DFT results

formula & case & theory & remark & lower limit of log10 of the uptake rate on Ru(0001) over that on fluorinated Si3N4 (250 °C) & lower limit of log10 of the uptake rate on Ru(0001) over that on fluorinated Si3N4 (350 °C) & upper limit of log10 of the uptake rate on Ru(0001) over that on fluorinated Si3N4 (250 °C) & upper limit of log10 of the uptake rate on Ru(0001) over that on fluorinated Si3N4 (350 °C) \\
\hline
bare Ru(0001) versus amorphous Si3N4 with 4.3 F and 4.3 NH per nm² & initial uptake of tricarbonyl(trimethylenemethane)ruthenium after the inhibitor (dimethylamino)trimethylsilane (100 Pa; a full layer wherever it stays), p$_{precursor}$ = 10 Pa & transition-state theory on optB88-vdW//r²SCAN+rVV10 (no better than guessing on published processes) & r2SCAN+rVV10 missed its lab check on sticking probabilities; first steps on ideal surfaces, not a film's selectivity; one patch of a glass that a learned potential made; the limits are for a further step that takes 1 s or no time; the slab has a lower form; this approach missed its lab check on selectivity; uptake on Ru(0001) is rough; uptake on fluorinated Si3N4 may be too low & -1.7 & -1.5 & 0.8 & 1.3 \\